Computed values

* TiPtS3Se (space group Cm), neutral S vacancy (site 2 of 3), 36-atom cell: rVV10 calculated widest gap near the Fermi level 0.390 eV, calculated gap between filled and empty levels 0.390 eV
* CrTiVSe4 (space group P1, no. 1): r²SCAN lattice constant a 3.665 Å, lattice constant b 6.377 Å, lattice constant c 6.982 Å
* La2PdZn(1 0 0) surface (space group P21/m, no. 11), 11.1 Å film: HSE06 density of states within about 0.2 eV of the Fermi level 0.900 states/eV per atom
* CuAgAl2STe3 (space group P1, no. 1): MACE-MPA-0 (machine-learned potential) transverse speed of sound in a polycrystal 1.964 km/s, elastic Debye temperature 217.7 K
* Ba2IrCuO6 (space group I4/m, no. 87), neutral Ba-site vacancy (VBa), 30-atom cell, from the pure elements: PET-OMat-S (machine-learned potential) (remark: not the ground state) formation energy 6.7 eV
* mullite-type Bi2Al4O9, As replacing O (AsO) (site 3 of 4), 1 in 18: LAK (remark: doubtful: it includes the strain energy of another functional's geometry) substitution energy 8.4 eV
* Ti2Ta(10-11) surface (space group P6/mmm, no. 191), 11.3 Å film: rev-vdW-DF2 (remark: doubtful: it includes the strain energy of another functional's geometry) surface energy 2.3 J/m2
* ZrTi2TaGe2 (space group P4mm, no. 99): HSE06 density of states within about 0.4 eV of the Fermi level 0.538 states/eV per atom
* Ca3Ni7Ge2 (space group R-3m, no. 166): HSE06 calculated band gap 0.0 eV
* Ta2WVS8 (space group Pmm2), Te substituting for S (next to 1 Ta and 2 V), 1 in 16: PBEsol density of states within about 0.4 eV of the Fermi level 0.473 states/eV per atom, spin polarisation near the Fermi level -6.44 %, net spin moment of the cell 2.562 μB, largest spin moment on one atom 1.063 μB
* ScPb2BiO6 (space group P21/c, no. 14), Ge replacing Bi (GeBi), 1 in 4: HLE17 calculated gap between filled and empty levels 0.000 eV
* xenotime-type ScAsO4, neutral As-site vacancy (VAs), 36-atom cell, from the pure elements: r²SCAN formation energy 8.8 eV